Simulation summary

TaAs (tantalum arsenide) in #109
functional: PBEsol, quasi-harmonic to first order
mean linear thermal expansion from 300 to 1000 K by PBEsol: 6.5 10⁻⁶/K
mean linear thermal expansion at 300 K by PBEsol: 6.1 10⁻⁶/K
mean Grüneisen parameter at 300 K by PBEsol: 1.51

Sm2SbN in P4/nmm
functional: PBEsol, quasi-harmonic to first order
mean linear thermal expansion from 300 to 1000 K by PBEsol: 9.7 10⁻⁶/K
mean linear thermal expansion at 300 K by PBEsol: 9.3 10⁻⁶/K
mean Grüneisen parameter at 300 K by PBEsol: 1.29

Ge12 La1 Pt4 in #204
functional: PBEsol, quasi-harmonic to first order
mean linear thermal expansion from 300 to 1000 K by PBEsol: 9.5 10⁻⁶/K
mean linear thermal expansion at 300 K by PBEsol: 9.0 10⁻⁶/K
mean Grüneisen parameter at 300 K by PBEsol: 1.50
thermal pressure coefficient at 300 K by PBEsol: 3.18 MPa/K

Ca2Pd2Pt2As3 in I-4m2
functional: PBEsol, quasi-harmonic to first order
mean linear thermal expansion from 300 to 1000 K by PBEsol: 10.1 10⁻⁶/K
mean linear thermal expansion at 300 K by PBEsol: 9.7 10⁻⁶/K
mean Grüneisen parameter at 300 K by PBEsol: 1.55

NdP in Fm-3m
functional: PBEsol, quasi-harmonic to first order
mean linear thermal expansion from 300 to 1000 K by PBEsol: 9.4 10⁻⁶/K
mean linear thermal expansion at 300 K by PBEsol: 8.9 10⁻⁶/K
mean Grüneisen parameter at 300 K by PBEsol: 1.42

Ti2C in Fd-3m
functional: PBEsol, quasi-harmonic to first order
mean linear thermal expansion from 300 to 1000 K by PBEsol: 5.3 10⁻⁶/K
mean linear thermal expansion at 300 K by PBEsol: 4.4 10⁻⁶/K
mean Grüneisen parameter at 300 K by PBEsol: 0.80
thermal pressure coefficient at 300 K by PBEsol: 1.94 MPa/K

SmRhSi3 in I4mm
functional: PBEsol, quasi-harmonic to first order
mean linear thermal expansion from 300 to 1000 K by PBEsol: 9.7 10⁻⁶/K
mean linear thermal expansion at 300 K by PBEsol: 9.0 10⁻⁶/K
mean Grüneisen parameter at 300 K by PBEsol: 1.59
thermal pressure coefficient at 300 K by PBEsol: 3.49 MPa/K

Y3In5 in Cmcm
functional: PBEsol, quasi-harmonic to first order
mean linear thermal expansion from 300 to 1000 K by PBEsol: 14.8 10⁻⁶/K
mean linear thermal expansion at 300 K by PBEsol: 14.4 10⁻⁶/K
mean Grüneisen parameter at 300 K by PBEsol: 1.69
thermal pressure coefficient at 300 K by PBEsol: 2.78 MPa/K

filled skutterudite LaOs$_4$As$_{12}$
functional: PBEsol, quasi-harmonic to first order
mean linear thermal expansion from 300 to 1000 K by PBEsol: 8.2 10⁻⁶/K
mean linear thermal expansion at 300 K by PBEsol: 7.7 10⁻⁶/K
mean Grüneisen parameter at 300 K by PBEsol: 1.55
thermal pressure coefficient at 300 K by PBEsol: 3.30 MPa/K

cherepanovite (rhodium monoarsenide)
functional: PBEsol, quasi-harmonic to first order
mean linear thermal expansion from 300 to 1000 K by PBEsol: 10.8 10⁻⁶/K
mean linear thermal expansion at 300 K by PBEsol: 10.3 10⁻⁶/K
mean Grüneisen parameter at 300 K by PBEsol: 2.11

Mg4 P6 Rh7 in #229
functional: PBEsol, quasi-harmonic to first order
mean linear thermal expansion from 300 to 1000 K by PBEsol: 10.9 10⁻⁶/K
mean linear thermal expansion at 300 K by PBEsol: 10.0 10⁻⁶/K
mean Grüneisen parameter at 300 K by PBEsol: 1.89
thermal pressure coefficient at 300 K by PBEsol: 5.01 MPa/K

P1 Pd1 Pr1 in #194
functional: PBEsol, quasi-harmonic to first order
mean linear thermal expansion from 300 to 1000 K by PBEsol: 10.2 10⁻⁶/K
mean linear thermal expansion at 300 K by PBEsol: 9.7 10⁻⁶/K
mean Grüneisen parameter at 300 K by PBEsol: 1.68
thermal pressure coefficient at 300 K by PBEsol: 3.30 MPa/K